KSr2Mg2S2F5 [I4/mmm] | r2SCAN+rVV10 | bulk modulus B: 66 GPa
monoclinic NiPt₂Te₃ [C2/m] | r2SCAN | bulk modulus B: 40 GPa
Au9Ti24N16 [Cm] | r2SCAN | bulk modulus B: 199 GPa
orthorhombic Ta₃SnB [Cmcm] | r2SCAN | bulk modulus B: 155 GPa
CsSbSe3 [Immm] | r2SCAN+rVV10 | bulk modulus B: 13 GPa
Y5Ge4Te [Pmmn] | r2SCAN | bulk modulus B: 74 GPa
orthorhombic LaNb₈O₁₄ [Pbam] | r2SCAN | bulk modulus B: 202 GPa
TaMoAs [P4/nmm] | r2SCAN+rVV10 | bulk modulus B: 135 GPa